Compound	Symmetry	Case	Theory	Remark	E_surf [J/m2]
orthorhombic MnCr2WO8(010) slab	Cmmm, #65	9.6-Å-thick slab	PET-OMat-S (machine-learned potential)	not the ground state	0.56
trigonal Cs2Y2S3Te(11-20) slab	P3m1, #156	10.3-Å-thick slab	r2SCAN	-	0.49
monoclinic CsAuSe2S(001) slab	C2/c, #15	7.0-Å-thick slab	LDA	doubtful: it includes the strain energy of another functional's geometry	0.16
trigonal Sr2CdO3(11-20) slab	P-3m1, #164	10.6-Å-thick slab	SevenNet-0 (machine-learned potential)	-	0.91
orthorhombic CoPS(110) slab	Pmn2_1, #31	13.3-Å-thick slab	LDA	doubtful: it includes the strain energy of another functional's geometry	1.27
tetragonal TiNb(110) slab	P4/mmm, #123	7.2-Å-thick slab	r²SCAN+SOC	-	2.17
tetragonal ZrTa2NbN4(110) slab	P4mm, #99	8.8-Å-thick slab	PET-MAD-S 1.6 (machine-learned potential)	-	1.05
tetragonal TaNiGa(110) slab	I4mm, #107	12.1-Å-thick slab	PET-OMat-S (machine-learned potential)	-	1.73
rhombohedral Hf2NbMoC4(11-20) slab	R3m, #160	4.8-Å-thick slab	MACE-MPA-0 (machine-learned potential)	-	2.80
orthorhombic RhGeO4(100) slab	Cmmm, #65	12.6-Å-thick slab	vdW-DF3-opt1	doubtful: it includes the strain energy of another functional's geometry	1.17
monoclinic Sc2CoSiGe(010) slab	C2/m, #12	7.8-Å-thick slab	PBEsol	-	2.15
tetragonal HfPt2Cu(100) slab	I4/mmm, #139	7.9-Å-thick slab	PBEsol	-	2.53
MoAl2	Cmcm	(001) surface, 9.2 Å film	SCAN+rVV10	doubtful: it includes the strain energy of another functional's geometry	2.61
Ir8Cu	I4/mmm	(100) surface, 8.1 Å film	PET-MAD-S 1.6 (machine-learned potential)	-	2.86
hexagonal NbAuSe2(10-10) slab	P6_3/mmc, #194	8.9-Å-thick slab	PBEsol	-	0.83
HfTi3P2	I4mm	(100) surface, 5.4 Å film	HSE06	doubtful: it includes the strain energy of another functional's geometry	2.14
tetragonal Ti4AgAl5(110) slab	P4/mmm, #123	8.0-Å-thick slab	PET-MAD-S 1.6 (machine-learned potential)	-	1.72
hexagonal Mg2RuIn(0001) slab	P6_3/mmc, #194	12.5-Å-thick slab	PBEsol	-	1.04
Hf4C2AsTe	P-6m2	(11-20) surface, 5.1 Å film	r2SCAN	-	1.97
hexagonal V2ZnN(10-10) slab	P6_3/mmc, #194	9.9-Å-thick slab	r²SCAN+rVV10	-	2.89
γ-TeO2	P212121	(100) surface, 8.6 Å film	HSE06	-	0.47
hexagonal SrMgGa4(10-10) slab	P6/mmm, #191	11.8-Å-thick slab	SevenNet-0 (machine-learned potential)	-	0.69
rhombohedral Zr2GaC(11-20) slab	R3m, #160	9.9-Å-thick slab	HSE06	doubtful: it includes the strain energy of another functional's geometry	2.02
tetragonal Ba4As2O(100) slab	I4mm, #107	10.1-Å-thick slab	PBEsol	-	0.45